DFT results

[r2SCAN ΔSCF on r2SCAN+rVV10 geometries] hydroxylated (-111) face of monoclinic-phase HfO₂ bearing 2.3 terminal and 2.3 bridging OH groups per square nanometer, surface Hf atom (bonded to 6 O, and to Ru of the adsorbate; 1.9 Å below the adsorbate-free surface's top heavy atom) beside the adsorbed product of the step O-H* + RuCp2 → O-Ru(C5H5)* + CpH, coverage 0.76 × 10¹⁴ cm⁻² (remark: its lab check passed, but had no case like this; its calibration, in a metal, may not carry over; the product may have lower forms; less sure for a transition metal in a compound): core-level Hf 4f7/2 binding energy (from the vacuum level of the adsorbate-free surface, calibrated to one measured line) = 21.00 eV